First-principles data

We ran rev-vdW-DF2 on an ordered monolayer of the sulfonic acid C12H26O3S (R-SO3H → RSO3* + ½ H2, R = dodecyl) on bare Ni(111) surface (1-molecule cell, 3.85 molecules/nm²) (remark: this kind of calculation missed its lab check; such tilts were far too large) and found that its tilt of the tails from the surface normal is 51 degrees.
When SiH<sub>2</sub>CH<sub>3</sub> on the Si-terminated tetragonal MoSi<sub>2</sub>(112) surface at an initial F coverage of 16.9 atoms/nm² (surface cell area 1.24 nm²) is calculated with r²SCAN+rVV10//rev-vdW-DF2 (remark: the same calculation in rev-vdW-DF2 missed its lab check on clean surfaces; the surface itself rearranges; the layer rearranges into a higher form than its reference, and a lower one may exist; an adsorbed state may be short-lived; the layer has a lower arrangement that the search missed; may include a further rebuilding of the surface), the formation energy (against CH4(g), SiH4(g) and H2(g)) is 0.47 eV and the change in adsorption energy from the clean surface (positive if weaker) is 1.14 eV.
When Na incorporated on the Cu sublattice adjacent to Zn incorporated on the Cu sublattice in cuprous oxide (Cu<sub>2</sub>O) [#224] (defect charge of +1) is calculated with r2SCAN (remark: such values missed their lab check, which had only other elements), the initial-state Cu 2p binding-energy shift from the perfect crystal (mean over 2 atoms 2.5 Å from the defect's centre) is 0.56 eV, the initial-state Cu 2p binding-energy shift from the perfect crystal (mean over 2 atoms 3.3 Å from the defect's centre) is 0.64 eV, the initial-state Cu 2p binding-energy shift from the perfect crystal (one atom 3.5 Å from the defect's centre) is 0.46 eV, the initial-state Cu 2p binding-energy shift from the perfect crystal (mean over 2 atoms 3.8 Å from the defect's centre) is 1.02 eV, the initial-state Cu 2p binding-energy shift from the perfect crystal (mean over 2 atoms 4.1 Å from the defect's centre) is 0.47 eV and the initial-state Cu 2p binding-energy shift from the perfect crystal (one atom 4.5 Å from the defect's centre) is 0.64 eV.
We ran DD-PBE0 + transition-state theory with r²SCAN prefactors on H at an interstitial site in amorphous In-Ga oxide (In:Ga = 1:1 at. ratio) (structure 5, 180 atoms per cell) (remark: a learned potential made the glass; the activation energy is too high, to judge by measurements) and found that its log10 of the diffusivity's Arrhenius prefactor in cm²/s (charge +1, 100 to 400 °C) is -0.5.
We ran PBEsol on Sc,Mo-codoped polar orthorhombic Hf<sub>0.5</sub>Zr<sub>0.5</sub>O<sub>2</sub> (Pca2₁) with 12.5% Sc and 6.25% Mo on the cation sites (stress-free, Hf<sub>13</sub>Zr<sub>13</sub>Sc<sub>4</sub>Mo<sub>2</sub>O<sub>64</sub> SQS supercell, one configuration) and found that its mean static permittivity (at fixed strain) is 26.0, its static permittivity along the long axis a (at fixed strain) is 21.7, its static permittivity along b (at fixed strain) is 28.6 and its static permittivity along the polar axis c (at fixed strain) is 27.7.
We ran HSE06 ΔSCF on r²SCAN+rVV10 geometries on a Ti atom (in C4H13N2OTi; bonded to O and 2 N, and to O of the surface) of the adsorbed product of the step O-Ti(NMe2)3* + OH → O-Ti(NMe2)2(OH)* + NMe2 (earlier: Ti(NMe2)4 binds at O-H and loses NMe2 as HNMe2) on hydroxylated anatase TiO2(001), with 4.7 terminal OH per nm² (coverage 0.78 per nm²) (remark: its lab check passed, but had no case like this; the real surface's full reconstruction is left out; its calibration, in a metal, may not carry over; the product may have lower forms; less sure for a transition metal in a compound) and found that its core-level Ti 2p3/2 binding energy (from the vacuum level of the adsorbate-free surface, calibrated to one measured line) is 461.46 eV.
We ran ωB97X-D3(BJ) on gaseous Ru(PhEt)Cl2 (PhEt: ethylbenzene) and found that its dipole moment is 8.34 D.
We ran r²SCAN ΔSCF on r²SCAN+rVV10 geometries on an F atom (bonded to C, and to La of the surface) of intact adsorbed hexafluoroacetylacetone (enol) on bare hexagonal La<sub>2</sub>O<sub>3</sub>(0001) surface (surface coverage 0.83 nm⁻²) (remark: its lab check passed, but had no case like this; a little less sure, as it converged slowly) and found that its core-level F 1s binding energy (from the vacuum level of the adsorbate-free surface, calibrated to one measured line) is 692.81 eV.
We ran RPBE on r²SCAN+rVV10 geometries on a single Ca atom on free-standing 1H-MoS<sub>2</sub> monolayer with a double O_S substitution at one S column (remark: not checked against measurements; assumes that the spin changes freely) and found that its barrier to pass through the sheet from where it lands is 5.72 eV.
When an isolated [110] nanowire with a diameter of 1.27 nm, made of cobalt (Co) [#225] (longitudinal transport at 300 K, 30 atoms per period) is calculated with RPBE on rescaled PBEsol geometries (remark: not checked against measurements), the ballistic conductance is 20.2 G₀, the ballistic conductance per cross-sectional area is 1.17 ×10¹⁵ S/m², the ratio to the bulk's ballistic conductance per area is 0.733, the ratio to the bulk's conductivity (at the same constant relaxation time) is 0.788 and the share of the ballistic conductance in the majority spin channel is 43 %.
We ran r2SCAN on the Cl_O defect in a-In-Ga-Zn-O with a cation ratio of In:Ga:Zn = 10:1:1 (at an O site with original In–O bond lengths of 2.15, 2.15, 2.21 and 2.21 Å) (remark: a learned potential made the glass; not checked against measurements; one site in one model) and found that its Fermi level, counted upwards from the conduction band minimum, at which the ion takes two electrons and parts into a neutral O vacancy and a distant ion (charge +1) is 0.01 eV.
We ran r2SCAN on an In atom (bonded to 5 O; 3.43 Å from the defect) at two interstitial H from a split H2 (charge 0; as one H on metal and a hydroxyl; the metals nearest to either H are In at 1.8 Å, Ga at 2.6 Å, In at 2.7 Å, In at 2.7 Å and In at 2.8 Å) in In-Ga-O in the amorphous phase (In:Ga at. ratio 2:1) (remark: not checked against measurements; a learned potential made the glass; with the core hole its sign may differ) and found that its initial-state In 1s binding-energy shift (relative to its element's mean in the defect-free film) is 0.07 eV and its initial-state In 1s binding-energy shift (relative to the same atom without the defect) is 0.03 eV.
We ran HSE06 on vanadium on Zr's site in free-standing monolayer 1T-ZrSe2 (remark: depends on the cell's size; the carrier is lower when delocalised; such values missed their lab check) and found that its transition level above valence band (+2/0) is -0.25 eV, its transition level below conduction band (+2/0) is 1.46 eV and its transition level relative to the vacuum level (+2/0) is -6.43 eV.
When a-Ti<sub>72</sub>Si<sub>18</sub>O<sub>10</sub> (prepared by melt quenching, static atoms) is calculated with r²SCAN + Kubo-Greenwood on PBEsol geometries (remark: this method missed its lab check on glasses; a learned potential made the glass), the residual resistivity is 205 μΩ cm.
When acetic acid adsorbed on GaN(0001), with three F for every four top Ga atoms (molecular adsorption, coverage 0.95 nm⁻²) is calculated with ωB97M-V//r²SCAN+rVV10 (remark: not checked against measurements; the slab has an unscreened polarization field; a bond of the surface opens), the adsorption energy (negative if bound) is -2.19 eV.
We ran r2SCAN on vacancy-assisted Ag migration in hafnium carbide (HfC) [#225] (substitutional on the C site, paired with V_C) and found that its magnetic moment of Ag (in the lowest state) is 0 μB, its relaxation volume (in the lowest state) is 16.6 Å³, its shortest Ag-Hf distance (in the lowest state) is 2.56 Å and its shortest Ag-C distance (in the lowest state) is 3.27 Å.